Simulation summary

Zn3TeS2 (I212121) was studied in DFT-PBEsol, where its transverse acoustic velocity v_T in polycrystalline form equals 2.494 km/s and its elastic Debye temperature θ_D equals 307.1 K.
Ga4PNSb2 (Amm2) was studied in DFT-HSE06, where its transverse acoustic velocity v_T in polycrystalline form equals 2.168 km/s and its elastic Debye temperature θ_D equals 260.1 K.
Within rVV10, ordered Zr3Se1.5S0.5 (No. 38) is found to have a transverse acoustic velocity v_T in polycrystalline form of 2.717 km/s and an elastic Debye temperature θ_D of 319.8 K.
Within rVV10, Cu3ZnO4 (No. 221) is found to have a transverse acoustic velocity v_T in polycrystalline form of 2.442 km/s and an elastic Debye temperature θ_D of 383.3 K.
Within DFT-HSE06, ordered NaBa0.25Sr0.75As (No. 215) is found to have a transverse acoustic velocity v_T in polycrystalline form of 2.159 km/s and an elastic Debye temperature θ_D of 225.3 K.
Within DFT-PBEsol, GaInMgTe2S2 (No. 1) is found to have a transverse acoustic velocity v_T in polycrystalline form of 1.893 km/s and an elastic Debye temperature θ_D of 207.2 K.
Within SevenNet-0 (machine-learned potential), ordered Zr0.75Ti0.25CoSi (No. 107) is found to have a transverse acoustic velocity v_T in polycrystalline form of 2.685 km/s and an elastic Debye temperature θ_D of 368.1 K.
Within DFT-PBEsol, ZrLi2RbCsSe4 (No. 3) is found to have a transverse acoustic velocity v_T in polycrystalline form of 1.612 km/s and an elastic Debye temperature θ_D of 171.3 K.
Within PET-OMAD-S (machine-learned potential), Hg2Zn3MgS5Se (No. 8) is found to have a transverse acoustic velocity v_T in polycrystalline form of 2.011 km/s and an elastic Debye temperature θ_D of 239.7 K.
Ga2InCo3Sc6 (No. 65) was studied in PET-OMat-S (machine-learned potential), where its transverse acoustic velocity v_T in polycrystalline form equals 3.110 km/s and its elastic Debye temperature θ_D equals 394.7 K.
Within MACE-MPA-0 (machine-learned potential), ordered La3AsSb0.5P0.5Bi (No. 12) is found to have a transverse acoustic velocity v_T in polycrystalline form of 2.257 km/s and an elastic Debye temperature θ_D of 233.3 K.
Within PET-OMAD-S (machine-learned potential), SiSeS (I212121) is found to have a transverse acoustic velocity v_T in polycrystalline form of 2.364 km/s and an elastic Debye temperature θ_D of 271.0 K.
SrCaZn2Cl8 (I-4) was studied in DFT-PBEsol, where its transverse acoustic velocity v_T in polycrystalline form equals 2.171 km/s and its elastic Debye temperature θ_D equals 252.7 K.
Within PET-OMAD-S (machine-learned potential), ordered Ta0.25Nb0.75As (No. 5) is found to have a transverse acoustic velocity v_T in polycrystalline form of 2.933 km/s and an elastic Debye temperature θ_D of 377.5 K.
Within DFT-PBEsol, Sr4AsSe2I (No. 10) is found to have a transverse acoustic velocity v_T in polycrystalline form of 2.280 km/s and an elastic Debye temperature θ_D of 237.8 K.
Within DFT-PBEsol, VMoSi2 (No. 10) is found to have a transverse acoustic velocity v_T in polycrystalline form of 3.584 km/s and an elastic Debye temperature θ_D of 503.3 K.
Within DFT-PBEsol, GaNa4Br5 (No. 87) is found to have a transverse acoustic velocity v_T in polycrystalline form of 1.781 km/s and an elastic Debye temperature θ_D of 197.7 K.
ZrSnNa2Se3S (No. 6) was studied in SevenNet-l3i5 (machine-learned potential), where its transverse acoustic velocity v_T in polycrystalline form equals 1.934 km/s and its elastic Debye temperature θ_D equals 219.2 K.
CuGaSeS (Cc) was studied in PET-OMat-S (machine-learned potential), where its transverse acoustic velocity v_T in polycrystalline form equals 2.526 km/s and its elastic Debye temperature θ_D equals 305.5 K.
TaNb3V6Al2 (R3m) was studied in PET-OMat-S (machine-learned potential), where its transverse acoustic velocity v_T in polycrystalline form equals 2.864 km/s and its elastic Debye temperature θ_D equals 385.1 K.
Within PET-OMat-S (machine-learned potential), ordered CuGa0.5Al0.5Se0.5S1.5 (No. 1) is found to have a transverse acoustic velocity v_T in polycrystalline form of 2.820 km/s and an elastic Debye temperature θ_D of 347.4 K.
Within SevenNet-0 (machine-learned potential), Ru5NiCo2 (No. 139) is found to have a transverse acoustic velocity v_T in polycrystalline form of 1.636 km/s and an elastic Debye temperature θ_D of 237.8 K.
W3Mo3Nb2Ta4 (No. 139) was studied in PET-OMat-S (machine-learned potential), where its transverse acoustic velocity v_T in polycrystalline form equals 2.072 km/s and its elastic Debye temperature θ_D equals 270.8 K.
Within Stillinger-Weber (force field), Zn2Hg3CdSe6 (No. 1) is found to have a transverse acoustic velocity v_T in polycrystalline form of 1.819 km/s and an elastic Debye temperature θ_D of 204.3 K.